Calculated properties

formula; symmetry; functional; remark; E_f [eV atom⁻¹]; experiment
Ba2LaAu; P4mm; DFT-PBEsol; -; -0.31; -
Au3Sn2Bi2; C2/m; PET-MAD-S 1.6 (machine-learned potential); -; -0.06; -
ordered Mg0.5Hg0.5S; Cm; DFT (r2SCAN); -; -0.92; -
Ba3CaSn2Sb4; C2; PET-MAD-S 1.6 (machine-learned potential); -; -0.90; -
Cd5BeS3Te3; Cm; DFT (r2SCAN); -; -0.66; -
MnIr2Al3; P4/mmm; DFT (r2SCAN); -; -0.79; -
HgZn2S3; Pmm2; SevenNet-0+D3(BJ) (machine-learned potential); -; -0.63; -
Y3RhAl3Sn2; P-62m; DFT (r2SCAN); -; -0.85; -
In2Se; P-3m1; DFT (LDA); doubtful: it includes the strain energy of another functional's geometry; -0.32; -
chalcopyrite ZnGeSb2; I-42d; MACE-MPA-0 (machine-learned potential); -; 0.01; -
Cd4OSe3; Pmn2_1; DFT-PBEsol; -; -0.65; -
Pt2In3; P-3m1; DFT (LDA); doubtful: it includes the strain energy of another functional's geometry; -0.46; -
ZnHg3Ge2Te8; C2; MS0; doubtful: it includes the strain energy of another functional's geometry; -0.16; -
Sr6Cu5AgZn6; P-6; DFT-PBEsol; -; -0.07; -
LaH2I; R-3m; DFT (LDA); doubtful: it includes the strain energy of another functional's geometry; -1.18; -
La2Ag2O5; C2/m; r²SCAN+D3(BJ); -; -2.14; -
Ca2RuAlO6; Fm-3m; r²SCAN+D3(BJ); not the ground state; -2.61; -
Hf2TaSe4Te2; C2/m; HSE06+D3(BJ); doubtful: it includes the strain energy of another functional's geometry; -1.07; -
Pb3O4; P4_2/mbc; MS1; doubtful: it includes the strain energy of another functional's geometry; -1.01; formation enthalpy -718.4 kJ/mol (298.15 K)
Ba4Ru4AsP3F4; I4mm; PET-MAD-S 1.6 (machine-learned potential); -; -2.22; -
SiC2N4; Pn-3m; TPSS; -; -0.26; -
Sr2Cu2CoO2Se2; I4/mmm; DFT-PBEsol; -; -1.33; -
Ga6As5Sb; Cm; MACE-MPA-0 (machine-learned potential); -; -0.18; -
Ta2PdAl3; P6_3/mmc; hybrid DFT (HSE06); doubtful: it includes the strain energy of another functional's geometry; -0.63; -